DFT results

trigonal Sn3Ge4C (No. 156), neutral V_C center, periodic cell with 32 atoms by optB88-vdW => DOS near EF (about ±0.4 eV) 0.255 states/eV per atom